{"formula": "CsTlO2", "sg": "R3m, No. 160", "xc": "PET-OMAD-S (machine-learned potential)", "lowest zone-centre optic mode frequency (negative when imaginary) [cm-1]": 49.43, "Tr(κ_L)/3 at 300 K [W/(m·K)]": 3.240, "in-plane (⊥ c) lattice thermal conductivity at 300 K [W/(m·K)]": 3.511, "c-axis component of the lattice thermal conductivity tensor at 300 K [W/(m·K)]": 2.696, "mean phonon thermal conductivity κ_ph at 300 K, excluding phonon-isotope scattering [W/(m·K)]": 3.241}